{"formula": "alpha-Al2O3", "sg": "R-3c", "case": "N on O's site next to Si on Al's site, charge -2, C1 symmetry", "xc": "PBEsol at r²SCAN's lattice", "d(N–Si) at the defect [angstrom]": 1.697}